Computed values

(101)-oriented monoclinic LiTi3O4 surface (space group C2/m) by r2SCAN => γ_surf 1.1 J m⁻²
(111)-oriented monoclinic Cd2Ge3TeS5 surface (space group Cc) by r2SCAN => γ_surf 0.2 J m⁻²
Y2TiNb3N8 (space group Cm), (11-1) surface by r2SCAN => γ_surf 1.7 J m⁻²
(0001)-oriented hexagonal MgSi8C8 surface (space group P-6m2) by PBEsol => γ_surf 2.8 J m⁻²
BeGa2O4 (space group I-42d), (101) surface by r2SCAN (remark: may be polar) => γ_surf 2.2 J m⁻²
(11-23)-oriented rhombohedral Y4NiRh3BiTe3 surface (space group R3m), NM calculation by r2SCAN+rVV10 => γ_surf 1.3 J m⁻²
VSbO4 (space group I41/amd), (301) surface by r2SCAN+rVV10 (remark: perhaps lowered by a distortion) => γ_surf 0.3 J m⁻²
(112)-oriented tetragonal LiZnGeTaN4 surface (space group I-4) by r2SCAN (remark: may be polar) => γ_surf 2.0 J m⁻²